When thermal ALD of RuSi on Ru/Si-terminated CsCl-type RuSi(110) from RuCp2, then SiHCl3, then H2 (doses: 10 Pa for 2 s then 100 Pa for 10 s then 100 Pa for 10 s, with 5 s purges) is calculated with a mean-field microkinetic model on rev-vdW-DF2 (worse than guessing on published processes) (remark: this model missed its lab check; growth from the precursor alone may be false; the model has no sink for the precursor's carbon, so any that stays limits growth; some by-products' volatility is assumed; self-limited growth; the amount may depend on the film's assumed reach), the net per-cycle Ru growth at 300 °C is 0.75 atoms/nm², the net per-cycle Si growth at 300 °C is 1.1 atoms/nm², the net per-cycle Ru growth at 400 °C is 1.4 atoms/nm² and the net per-cycle Si growth at 400 °C is 1.8 atoms/nm².
We ran a mean-field microkinetic model on rev-vdW-DF2 (worse than guessing on published processes) on thermal ALD growth of ruthenium on the Ru(10-15) surface by sequential exposure to Ru(C6H6)(1,3-cyclohexadiene) and O3 (doses: 10 Pa for 2 s then 100 Pa for 10 s, with 5 s purges, chd: 1,3-cyclohexadiene) (remark: this model missed its lab check; every site acts as a step edge in the model; the precursor already loosens a ligand as it lands; the model has no sink for the precursor's carbon, so any that stays limits growth; saturation is unsure, as dense layers rebuild the surface; no growth of Ru, with solid RuO2 favoured; that may be false, as this functional puts deposition too far uphill) and found that its net per-cycle Ru growth at 100 °C is 0.00 atoms/nm² and its net per-cycle Ru growth at 200 °C is 0.00 atoms/nm².